Simulation summary

With RPA@r²SCAN, we obtain for orthorhombic Li₂H₆SO₃ [Amm2, #38] (remark: doubtful: the cell and its end members may not have kept one structure) a mixing energy relative to LiH₃O₂ and LiH₃S₂ in the C2/m structure of 24.48 meV per atom.